DFT results

- Si (#227), S substituting for Si at an undissociated screw dislocation, Burgers vector 1/2⟨110⟩, line along ⟨110⟩, core structure: glide set, reconstructed with a double period, one defect per 15.4 Å of line: HSE06 on r2SCAN geometries (remark: the same calculation in r2SCAN missed its lab check; the clean core has a lower form, which was corrected for) binding energy to the dislocation (positive if they attract, Fermi level at mid-gap, charge 0 at the core and +1 in the bulk) 1.38 eV, binding energy to the dislocation (positive if they attract, charge +1) 1.30 eV, binding energy to the dislocation (positive if they attract, charge 0) 1.73 eV
- amorphous In-Ga-Zn oxide (In:Ga:Zn = 3:1:1), O atom (bonded to 4 In; 2.66 Å from the defect) at an O vacancy holding two H (charge 0; as two H on metals; the missing O was bonded to 4 In; nearest metals In at 2.1 Å, In at 2.2 Å, In at 2.4 Å, In at 2.6 Å and In at 3.8 Å): r2SCAN (remark: not checked against measurements; a learned potential made the glass; the structure isn't a minimum in HSE06; with the core hole its sign may differ) initial-state O 1s binding-energy shift (relative to its element's mean in the defect-free film) -0.12 eV, initial-state O 1s binding-energy shift (relative to the same atom without the defect) -0.01 eV
- TiN(001)/m-ZrO$_2$(010)/TiN(001) stack with 5.5 extra O atoms per nm², Zr atom (bonded to 6 O at 2.04 to 2.26 Å and 1 F at 2.21 Å; bonded to the added F; 3.4 Å into the monoclinic ZrO2(010) from the electrode's outer plane) at interstitial F (2.1 Å into the monoclinic ZrO2(010) from the electrode's outer plane) in a stack: LAK ΔSCF on r2SCAN geometries (remark: atoms' shifts narrowly missed their lab check; one small model of the interface; includes a wider rearrangement of the stack; a final state screened by an electron from the metal, up to 1 eV under the poorly screened one; the oxide's binding energies are probably too high) difference of the Zr 3d binding energy from that of gaseous ZrF4 (the solid's counted from the Fermi level, and the gas's from the vacuum level) -9.08 eV
- an adlayer of CH3C on Al-terminated NiAl(100), 1.0 nm² cell: rev-vdW-DF2 (remark: not checked against measurements; a forced packing, past saturation) mean formation energy per adsorbate (12.1 per nm², against CH4(g) and H2(g)) 3.19 eV